Computed values

- Y3MnAl3Si2 [P-62m]: MS2 theoretical energy band gap 0.0 eV
- Co7Ga3 [C2/m], (010) surface, 8.1 Å film: HSE theoretical energy band gap 0.0 eV
- Ni5Pt3Si4 [I-42m]: optB88-vdW theoretical energy band gap 0.0 eV
- Ge₆TeSe₅(010) surface [Cm], thickness t = 5.9 Å: LAK theoretical energy band gap 1.1 eV
- InZn₂LaMg [I4̄m2]: GGA-PBEsol theoretical energy band gap 0.0 eV
- Hg₂BeTe₃(100) surface [Cmc2₁], thickness t = 6.5 Å: HSE theoretical energy band gap 2.1 eV
- PtV₃N [C2/m]: HSE03 theoretical energy band gap 0.0 eV
- Cu₄Ni(110) surface [I4/m], thickness t = 11.9 Å: HSE theoretical energy band gap 0.0 eV; vs experiment: bulk Cu0.8Ni0.2 (alloy): band gap 0 eV (metallic, no gap)
- CdO [I4/mcm]: GGA-PBEsol theoretical energy band gap 0.0 eV; vs experiment: CdO (phase not stated): optical gap 2.1 eV (table mostly from optical gaps)
- HfGeTe [P4/nmm], (100) surface, 9.6 Å film: GGA-PBEsol theoretical energy band gap 0.0 eV
- GaCu₃Ca₂(101̄0) surface [P6₃/mmc], thickness t = 4.6 Å: HSE theoretical energy band gap 0.0 eV
- IrLa₃(100) surface [Pnma], thickness t = 3.7 Å: r²SCAN theoretical energy band gap 0.0 eV
- perovskite LuGaO3 [Pnma]: HSE12s+SOC theoretical energy band gap 6.1 eV
- Nb8Co [I4/mmm], (100) surface, 9.6 Å film: HISS theoretical energy band gap 0.0 eV
- MgRb₂HF₃, (100) thin film, ~10 Å slab cut parallel to {100} of the tetragonal parent structure, with Cs occupying the outermost Rb sites: HSEsol theoretical energy band gap 4.2 eV
- K3LaF6 [C2/m], (010) surface, 10.0 Å film: HISS+SOC theoretical energy band gap 8.0 eV